DFT-HSE06 gives monoclinic Cu₂Li₂O₆Po in C2/m, #12 a calculated min. direct gap of 2.29 eV and a calculated energy gap including spin-orbit interaction of 2.28 eV. DFT-HSE06 predicts that cubic Ca₆HfO₈ in Fm3̄m, #225 has a calculated min. direct gap of 5.85 eV, a calculated energy gap including spin-orbit interaction of 5.79 eV and a calculated direct band gap with SOC of 5.79 eV. GW (G0W0 from r²SCAN) gives triclinic B₆Ba₃O₁₆Si₂ in P1̄, #2 a calculated min. direct gap of 8.77 eV, a QP renormalization factor Z_VBM of 0.81, a Z_CBM of 0.87, a calculated energy gap including spin-orbit interaction of 8.68 eV and a calculated direct band gap with SOC of 8.77 eV. DFT-HSE06 gives Sr3Ga2S6 in C2/c a calculated min. direct gap of 3.99 eV and a calculated energy gap including spin-orbit interaction of 3.99 eV. DFT-HSE06 gives orthorhombic C₅H₈LiNO₄ in P2₁2₁2₁, #19 a calculated min. direct gap of 6.39 eV and a calculated energy gap including spin-orbit interaction of 6.32 eV. DFT-HSE06 predicts that triclinic Br₈Cs₂Hg₂Ni in P1̄, #2 has a calculated min. direct gap of 2.71 eV and a calculated energy gap including spin-orbit interaction of 2.69 eV. r²SCAN+U+rVV10 predicts that TlMnScBr6 in P-31c has a calculated min. direct gap of 2.91 eV and a calculated energy gap including spin-orbit interaction of 2.75 eV. r²SCAN+rVV10 predicts that triclinic C₉H₃BrOS₂ in P1̄, #2 has a calculated min. direct gap of 2.07 eV. DFT-HSE06 predicts that tetragonal AtOTb in P4/nmm, #129 (remark: 4f levels left out) has a calculated min. direct gap of 3.92 eV, a calculated energy gap including spin-orbit interaction of 2.95 eV and a calculated direct band gap with SOC of 3.07 eV. DFT-HSE06 predicts that rhombohedral LiNpSSe in R3m, #160 has a calculated min. direct gap of 1.42 eV. DFT-HSE06 gives Na3ScCr2O6 in C2/m a calculated min. direct gap of 5.23 eV. r²SCAN+rVV10 gives C10H8FNO4 in P-1 a calculated min. direct gap of 1.74 eV. DFT-HSE06 predicts that hexagonal Cs₃F₉Fe₂ in P6₃/mmc, #194 has a calculated min. direct gap of 5.31 eV. r²SCAN+rVV10 gives triclinic Cl₂OSi in P1̄, #2 a calculated min. direct gap of 6.34 eV. DFT-HSE06 gives K3LaNp2Te6 in C2/m a calculated min. direct gap of 1.96 eV. Experimentally, SiC (3C, F-43m) has a smallest direct gap of 6.0 eV (298 K). Experimentally, SiC (4H, P63mc) has a band gap of 3.28 eV. DFT-HSE06 gives 39H-SiC in P3m1 a calculated min. direct gap of 4.04 eV and a calculated energy gap including spin-orbit interaction of 2.80 eV. DFT-HSE06 gives tetragonal F₃Mn in P4₂/mnm, #136 a calculated min. direct gap of 3.25 eV. DFT-HSE06 gives monoclinic Hg₂P₂Se₆ in C2/c, #15 a calculated min. direct gap of 1.92 eV, a calculated energy gap including spin-orbit interaction of 1.85 eV and a calculated direct band gap with SOC of 1.86 eV. r²SCAN+rVV10 predicts that triclinic C₁₉H₁₆N₂O₂S in P1̄, #2 has a calculated min. direct gap of 2.16 eV. DFT-HSE06 gives monoclinic CCrNa₃O₇P in P2₁/m, #11 a calculated min. direct gap of 3.84 eV. DFT-HSE06 gives tetragonal AsCa₂H in P4/nmm, #129 a calculated min. direct gap of 2.21 eV and a calculated energy gap including spin-orbit interaction of 1.46 eV. DFT-HSE06 gives monoclinic Co₂Cr₃KS₈ in C2/m, #12 a calculated min. direct gap of 1.99 eV. DFT-HSE06 predicts that orthorhombic MnCmGe₂O₇ in Cmme, #67 has a calculated min. direct gap of 3.43 eV and a calculated energy gap including spin-orbit interaction of 2.69 eV. DFT-r2SCAN predicts that monoclinic Ac₂InO₆Tb in P2₁/c, #14 (remark: 4f levels left out) has a calculated min. direct gap of 4.60 eV, a calculated energy gap including spin-orbit interaction of 4.20 eV and a calculated direct band gap with SOC of 4.54 eV.